{"formula": "SnSb2O3(TeO3)", "sg": "C2/m", "xc": "r²SCAN", "mean atomic volume [Å³ per atom]": 17.9}